Simulation summary

Task: estimate the DFT (PBEsol) result for the (001) surface of Zr3Ti2Fe2Pd4Sn5 (space group P42/nmc).
Answer: surface energy σ 1.58 J/m^2